First-principles data

According to HSE06+D3, TaCl3 in C2/m has a spin moment of Ta of 0.00 μB.

According to r2SCAN+D4, hexagonal Laves phase Fe2Ta has a spin moment of Ta of 0.26 μB and a spin moment of Fe of 2.53 μB.

At the vdW-DF3-opt2 level, C14 Mn2Ta shows a spin moment of Ta of 0.01 μB and a spin moment of Mn of 0.77 μB.

According to HSE06, C15 TaV2 in Fd-3m has a spin moment of Ta of 0.01 μB and a spin moment of V of 0.14 μB.